| formula | space group | expt. | functional | result |
|---|---|---|---|---|
| Ti2Ni4P3 | P-3m1 | - | r2SCAN+rVV10 | density 6.30 g/cm³; E_hull (compound itself excluded from the hull) 139 meV per atom; cohesive energy 5.27 eV/atom; DOS at EF 0.55 per eV per atom |
| cobaltous arsenate (Co3(AsO4)2) | Amm2, no. 38 | Co3(AsO4)2 (P21/c): density 5.2 g/cm³ (single crystal, X-ray density, X-ray diffraction) | r2SCAN+U | density 4.99 g/cm³ |
| Sr2YPSe6 | P-1, no. 2 | - | r²SCAN | density 4.23 g/cm³; E_hull (compound itself excluded from the hull) 191 meV per atom; cohesive energy 4.04 eV/atom |
| HfSnO3 | R-3, no. 148 | - | r2SCAN+rVV10 | density 6.74 g/cm³; cohesive energy 6.50 eV/atom |